Calculated properties

r2SCAN gives an O atom (neighbours In at 2.07 Å (which has 5 O), In at 2.15 Å (5 O), In at 2.21 Å (6 O), In at 2.30 Å (6 O)) in amorphous In2O3 (defect-free, quenched sample 5) (remark: not checked against measurements; a learned potential made the glass) a ΔE_B(O 1s, initial state) with respect to the pristine-film O average of 0.23 eV.
LDA gives Ca-Ti co-doped wurtzite Al0.67Sc0.33N with 8.33% Ca and 8.33% Ti on the cation sites (cell and ions relaxed to zero stress, one Al24Sc16Ti4Ca4N48 SQS cell, single ferroelectric domain) (remark: the same calculation in r2SCAN+rVV10 missed its lab check; uncertain, as one strain is very soft) a piezoelectric charge constant d31 of -89.7 pm/V and a piezoelectric charge constant d15 of -1.7 pm/V.
PBEsol gives Ar_i diffusion in wurtzite beryllium oxide (P6_3mc) (path: the lowest for long-range travel, charge 0) (remark: a rival form or path lies close; not checked against measurements) a volume of migration, defined as +∂E_m/∂p of -0.7 Å³, a biaxial strain sensitivity of the activation energy for migration, (001) plane, tension positive of -267 meV/%, a lowest (signed) strain coefficient of the migration energy among orientations, under uniaxial tension along [100] of -147 meV/% and a maximum strain derivative of the migration barrier over orientations, uniaxial stress along [100] (tensile strain positive) of -3 meV/%.
r2SCAN predicts that an O atom (bonded to 3 Ga; 3.60 Å from the defect) at an O vacancy (charge +2; the missing O was bonded to 2 Ga and 1 Zn; nearest metals Ga at 2.3 Å, Zn at 2.4 Å, Ga at 2.6 Å, Ga at 3.5 Å and Ga at 3.6 Å) in amorphous mixed oxide of indium, gallium and zinc in the atomic proportions 1:4:1 (remark: such values missed their lab check; a learned potential made the glass) has a C_Q(¹⁷O) of 5.66 MHz and a quadrupolar asymmetry parameter η_Q of 0.15.
HSE06 on r²SCAN geometries gives an O atom (bonded to 3 In; 2.67 Å from the defect) at interstitial H (charge -1; as H on metal; nearest metals In at 1.7 Å, In at 1.8 Å, In at 2.7 Å, Zn at 3.4 Å and Zn at 3.6 Å) in amorphous In-Zn oxide (In:Zn = 5:1) (remark: such values missed their lab check; a learned potential made the glass; usually not the lowest form at this charge) a C_Q(¹⁷O) of 5.86 MHz.
r2SCAN predicts that N-site-doped AlN (P63mc, [Te]/([Te]+[N]) = 2.78%, N_Te = 1.3×10²¹ cm⁻³) (periodic array of neutral dopants, at the undoped r2SCAN lattice, site symmetry m) (remark: not checked against measurements) has an avg. NN bond length at the Te atom of 2.416 angstrom, a distance from Te to its closest neighboring atom of 2.381 angstrom, a longest bond length around Te of 2.466 angstrom, a magnitude of the Te off-centring from the lattice site of 0.13 angstrom, a total magnetization per dopant atom of 1 Bohr magnetons and a mean nearest-neighbour distance at the substitution site in the pristine host of 1.891 angstrom.
r²SCAN+rVV10 gives the reaction C(CH3)3* → H* + CH2C(CH3)2(g) (β-hydride elimination; the group's β H atom goes to the Al atom that bore the alkyl) at two bonded surface atoms (Al-C(CH3)3 and bare As) on otherwise adsorbate-free AlAs(110) surface (A = 1.36 nm² per surface cell) (remark: not checked against measurements; a lower path may exist; the saddle covers only part of the step) a ΔE‡ of 1.27 eV and an activation energy of the reverse reaction starting from the adsorbed products of 0.44 eV.
r²SCAN ΔSCF on r²SCAN+rVV10 geometries predicts that a C atom (bonded to 3 H and Ga) of intact adsorbed GaMe3 on bare cubic TaN(100), distorted (coverage 0.65 per nm²) (remark: not checked against measurements; the thin slab distorts; the surface is metastable, as it has a lower form; the slab is probably too thin, so it may be 0.4 eV off) has a chemical shift ΔE_b of the C 1s core level, vacuum-referenced by adding the adsorbate-free surface's work function, relative to C bound to 3 H and Ga in an isolated Ga(CH3)3 molecule of -1.72 eV, an initial-state part of the C 1s shift (relative to C bonded to 3 H and Ga in gaseous GaMe3, after adding the adsorbate-free surface's work function) of 0.43 eV and a final-state (screening) part of the C 1s shift (relative to C bonded to 3 H and Ga in gaseous GaMe3, after adding the adsorbate-free surface's work function) of -2.15 eV.
rev-vdW-DF2 gives the band of the Ga-O stretch of OH bonded to Ga (the higher in wavenumber of 2 such; one mode per cell) at the reacting site before the step O-H* + O-AlCl2* → (O)2AlCl* + HCl (earlier: AlCl3 monomer binds at O-H and loses Cl as HCl) on a-InGaZnO4 (6.9 OH/nm²) (in-plane cell area of 1.2 nm²) (remark: such values missed their lab check in r2SCAN+rVV10; one small patch, and a learned potential made the glass; other bonds also changed, which the equation doesn't show) a harmonic frequency of 643 cm-1.
LAK on r²SCAN geometries predicts that Fd-3m diamond containing 2.8×10²¹ cm⁻³ of substitutional Tl (1.56% of all C sites) (periodically repeated neutral dopants, lattice constants fixed at the undoped r2SCAN values, no SOC) (remark: not checked against measurements; the valence band edge is ill-defined) has a computed average energy of the next-to-lowest minority-spin dopant-induced band in the gap, from the valence band edge of 1.38 eV, a computed band bottom of the second-lowest minority spin impurity band in the band gap above the valence band maximum of 1.24 eV, a computed upper edge of the second-lowest minority-spin in-gap impurity band relative to the VBM of 1.66 eV, an occupation of the second-lowest minority-spin in-gap impurity band of 52 %, a Tl site projection of the second-lowest impurity band in the minority-spin gap of 27 % and a weight of the second-lowest minority-spin in-gap impurity band on the atoms neighboring Tl of 37 %.
HSE06 gives a Na substitutional on Mg in ordered Mg0.75Cd0.25Te (P-43m) (atomically ordered alloy, each species in equilibrium with its pure elemental phase) (remark: a lower state may be missing; not checked against measurements) a formation energy for E_F in the middle of the band gap of 0.93 eV, a favoured charge state with the Fermi energy at the middle of the band gap of -1 e, a formation energy at the VBM for charge state +1 of 1.54 eV and a formation energy at the VBM for charge state -1 of 2.30 eV.
r²SCAN molecular dynamics predicts that one impact of a neutral 25 eV Ar atom on fluorinated m-HfO2(-111) holding 18.3 F/nm², after 4.6/nm² exchanges of O for 2 F (normal incidence, aimed 0.1 Å from the highest Hf atom, on a line passing 1.35 Å from F 1.2 Å above the top and 1.67 Å from F 1.0 Å above the top, slab at 0 K, at the moment of greatest force on the projectile) (remark: one trajectory, not a mean) has a force acting on the projectile of 51.8 eV/Å, a projectile–Hf nearest-neighbor distance of 1.67 angstrom and a signed depth of the projectile from the uppermost host atom (positive downward) of -1.62 angstrom.
LC-ωPBE-D3(BJ)/SMD//B3LYP-D4 predicts that H2SO5(aq) oxidation of the Si–C bond of the SiC or SiCO cluster model Si(OH)F2–CH2SiH3 (stepwise oxidation mechanism, with 3 additional explicit waters, etchant as a preformed complex at 1 M) (remark: this method missed its lab check) has a Gibbs free energy of the reactant complex relative to the separated reactants at 25 °C of 21.0 kJ/mol, a Gibbs free energy of the intermediate (adduct) relative to the separated reactants at 25 °C of 65.0 kJ/mol, a relative Gibbs free energy of transition state 2 vs. separated reactants, C–O bond forming, Si–C and O–O bonds breaking and H transfer, at 25 °C of 151.8 kJ/mol and a ΔG of the product complex vs. separated reactants (25 °C) of -304.0 kJ/mol.
r2SCAN predicts that an O atom (bonded to 3 In; 3.10 Å from the defect) at an O vacancy holding one H (charge -1; as H on metal; the missing O was bonded to 2 In and 2 Ga; nearest metals Ga at 1.7 Å, Ga at 1.9 Å, In at 2.9 Å, In at 3.4 Å and In at 3.4 Å) in amorphous In-Ga-Zn oxide (In:Ga:Zn = 3:2:1) (remark: not checked against measurements; a learned potential made the glass; it may ionize in a larger cell; metals trap two of the electrons, and in HSE06 such forms are almost never as stable as charge +1; includes a lasting rearrangement of the glass; without the cell's charged background, about 0.2 eV higher per unit of positive charge; with the core hole its sign may differ) has a ΔE_B(O 1s, initial state) with respect to the pristine-film O average of 0.00 eV and an initial-state ΔBE(O 1s) vs. the same atom without the defect of 0.21 eV.
optB88-vdW//rev-vdW-DF2 predicts that the reaction Rh(CH2CHCH2)(CO)2* → Rh(CH2CHCH)(CO)2* + H* on Si-terminated MnP-type RhSi(011) (axes b < a < c) precovered with 3.8 CH2CHCH2 per nm² (1.58 nm² cell) (remark: the same calculation in rev-vdW-DF2 missed its lab check on clean surfaces' barriers; the layer has a lower arrangement that the search missed; the barrier may be far too high, as the path may not begin at the reactant's lowest pose; the barrier may be too low, as DFT didn't follow the whole path; any barrier to entering the layer is left out) has an E_TS − E(gas-phase reactant) of -0.30 eV.
binary-encounter-Bethe (BEB) theory on Hartree-Fock orbitals with an ωB97M-V threshold gives gaseous SiH3(OiPr) (name: isopropoxysilane) (remark: this method missed its lab check) a peak electron-impact total ionization cross section (TICS) of 13.1 Å².
LAK gives interstitial F in a heterostructure of amorphous HfO2 between TiN(001) electrodes (interface 1, 2.2 Å on the electrode side, density per area 8.6×10¹³ cm⁻²) (remark: one site in one model; the defect moves or rebonds away from this site; only metastable here; another form of the defect shifts it differently; only its sign was checked against measurements) a ΔSBH for electrons (positive = increase in effective work function) of 0.01 eV.
one-shot HSE06 on r²SCAN+rVV10 orbitals and geometries gives a free-standing slab model of the anatase (I41/amd) TiO2 (101) surface containing 6 cation layers (2×1 cell with bare faces: 2 Y substituted for Ti, 1 V_O, 39 Å² cell, dopant layer = 2nd cation layer from the surface) (remark: not checked against measurements; one-shot gaps come out too wide in this compound; the k-mesh can miss a band edge) a depth of the conduction band minimum below the vacuum level of the face near the dopants of 3.66 eV, an EA (far face) of 4.13 eV and a computed bandgap (counting any surface states) of 4.27 eV.
r²SCAN+rVV10 gives the Ga adatom on single-layer 1T-ZrS2 (remark: this method missed its lab check on barriers; may depend on the cell and k-mesh) an E_d (hopping, easiest direction) of 0.143 eV.
r²SCAN+rVV10 gives a single Pt adatom at an A step (with a square microfacet) of Ru(0001) (remark: this method missed its lab check on barriers; the slab's magnetism may be an artefact) an upper-terrace surface diffusion activation energy, hop mechanism of 0.326 eV, an edge-diffusion activation barrier at the lower step edge (hop mechanism) of 0.793 eV, an interlayer hopping barrier E_a, upper step edge → lower terrace of 0.672 eV, a ΔE_ES for the hopping mechanism, E_TS(descent) − E_TS(terrace) of 0.268 eV, a descent saddle-point energy for the exchange mechanism, relative to the upper-edge adsorption site of 0.697 eV and an ES barrier for descent by exchange, E_saddle(step) − E_saddle(terrace) of 0.293 eV.
r²SCAN+rVV10 on rescaled r²SCAN geometries predicts that C trapped at a vacancy of P in MoP (P-6m2) (C next to 6 Mo, including the vacancy's formation, C taken from CH4 with release of H2, removed P referred to the pure element) (remark: not checked against measurements) has an energy of solution ΔE_sol (ZPE not included) of 3.58 eV and a solution energy including r2SCAN zero-point energy of 2.98 eV.
RPBE//rev-vdW-DF2 gives decomposition of adsorbed RhO(CH2CHCHCH2) to adsorbed RhO and adsorbed CH2CHCHCH2 on the Rh(100) surface a barrier height from the adsorbed reactant to the transition state of 0.52 eV.
r2SCAN gives Cr at the Ir Σ11 (113) symmetric tilt GB with [1-10] tilt axis (fcc) (A = 0.86 nm² per solute) (remark: not checked against measurements) a ΔE_seg,FS from substitutional bulk Ir, minimum-energy site on either fracture surface, negative if bound of -0.15 eV.
r2SCAN gives cobalt (Co) (P6_3/mmc) (uniaxial strain ⊥ (11-20), zero transverse strain) a true stress at 1.2% elongation of 3.80 GPa, a true stress at 2.1% elongation of 6.29 GPa, a true stress at 2.6% elongation of 7.34 GPa, a true stress at 3% elongation of 8.40 GPa, a true stress at 3.8% elongation of 9.82 GPa and a true stress at 4.5% elongation of 10.6 GPa.
PBEsol gives Si substituting for Cu at the Σ5 (310)[001] symmetric tilt grain boundary in θ-CuAl2 (1.1 solute atoms per nm²) (remark: not checked against measurements; may include another fault beside the boundary; the solute's site lies off the boundary plane) an energy of segregation from the same kind of site in bulk CuAl2 to the most stable site (negative if bound) of 0.02 eV.
RPBE on r²SCAN geometries gives Sn migration by the vacancy mechanism in NiAl (Pm-3m) (starting from Sn on Ni's site and a vacancy of Ni, whose lowest pair has Sn moved to Al's site) (remark: not checked against measurements; the host rearranges differently round the pair and the lone vacancy) an E_b(solute–vacancy), with E_b > 0 for attraction of 0.59 eV.
harmonic transition-state theory on optB88-vdW//rev-vdW-DF2 gives the reaction SiOCH3* → CH3O* + Si* on Si-terminated ZrSi2(021) (axes c < a < b) (remark: the same calculation in rev-vdW-DF2 missed its lab check on barriers) a log10(k_f/s⁻¹) at 200 °C of 1.6, a log10(k_f/s⁻¹) at 300 °C of 3.3, a log10(k_f/s⁻¹) at 400 °C of 4.6 and a log10 of the reverse rate coefficient in s⁻¹ per surface site at 300 °C, for unit coverages of the reacting species of -0.4.
HSE06 predicts that the Mg–vacancy pair moving on the Zn sublattice in zinc-blende ZnS (F-43m) (path: the lowest for long-range travel, charge -2) (remark: not checked against measurements) has an activation energy for migration of 1.32 eV.
r²SCAN-D4/SMD//B3LYP-D4 predicts that HBr attack on a WO2(OH)-OWO2OH cluster representing WO3 with W–O bond rupture in aqueous medium (pathway with the new ligand coordinating to the metal first, 3 additional explicit waters, preformed etchant complex at 1 mol/L) (remark: this method missed its lab check; the change with temperature is unreliable; the metal has fewer neighbors than in many solids, so may react far more easily than its film; the metal may hold too few waters; ωB97M-V's barriers on metals are below measured ones; forms with a further bridge, which can be much lower, were left out) has a per-bond log10 TST rate (rate in s⁻¹) for 1 M preassociated etchant at T = 80 °C of 5.3.
DD-PBE0 on HSE06 geometries predicts that Mg on Al's site in theta-Al2O3 (C2/m) (charge +1, spin 1, on the Al site with 6 O at a mean 1.93 Å, about Cs symmetry, nucleus: Al with 4 O at 1.73 to 1.83 Å, 1.83 Å from the atom with the most spin, mean of 2 alike) (remark: the isotropic part lacks core polarization) has an isotropic component of the aluminum-27 hyperfine interaction of -11.7 MHz and a b(²⁷Al) = (A_∥ − A_iso)/2 of 0.68 MHz.
transition-state theory with Eckart tunneling on r²SCAN-D4//ωB97X-D3(BJ) predicts that the gas-phase abstraction Zn(C2H5)2 + NH2 → Zn(CH3CH)(C2H5) + NH3 has a decadic logarithm of the reaction rate constant in cm³ per molecule per second at 100 °C in the high-pressure limit of -12.7, a decadic logarithm of the reaction rate constant in cm³ per molecule per second at 200 °C in the high-pressure limit of -12.6, a decadic logarithm of the reaction rate constant in cm³ per molecule per second at 300 °C in the high-pressure limit of -12.6 and a decadic logarithm of the reaction rate constant in cm³ per molecule per second at 400 °C in the high-pressure limit of -12.5.
HSE06 ΔSCF on r²SCAN geometries predicts that an Al substitutional on Si neighboring the C self-interstitial in 4H-silicon carbide (P6_3mc) (4H polytype, charge -1, on the Si site with 4 C at 1.88 to 1.89 Å and the C site with 4 Si at 1.88 to 1.90 Å, atom: Al with 5 C at 1.95 to 2.12 Å, part of the defect) (remark: such values missed their lab check, which had only other elements) has an Al 2p core-level binding energy shift relative to substitutional Al on the Si site in charge state -1 of 0.65 eV.